Computed values

amorphous InGaZnO_x (In/Ga/Zn molar ratio 1/3/6), Ga atom (neighbours O at 1.84, 1.86 and 1.90 Å; H at 1.53 Å; nearest metal Zn at 2.99 Å; 1.53 Å from the defect) at an O vacancy holding two H (charge 0; as two H on metals; the missing O was bonded to 1 In, 1 Ga and 1 Zn; nearest metals Ga at 2.2 Å, Zn at 2.2 Å, In at 2.3 Å, Zn at 3.3 Å and Zn at 3.5 Å) / r2SCAN meta-GGA (remark: such values missed their lab check; a learned potential made the glass) / quadrupole coupling C_Q of ⁷¹Ga: -29.3 MHz / field-gradient asymmetry η: 0.38
substitutional boron on an tantalum site in a-Ta4N5, sample mean, one value per site / RPBE on r2SCAN geometries (remark: not checked against measurements; a learned potential made the glass; some hops differ from the host atom's; only 2 sites gave a value; sites were chosen for an easy hop of the host's atom) / binding energy to a neighbouring Ta vacancy (positive if they attract): -0.13 eV / activation energy of the vacancy hop relative to Ta's own (barrier difference less binding): -0.24 eV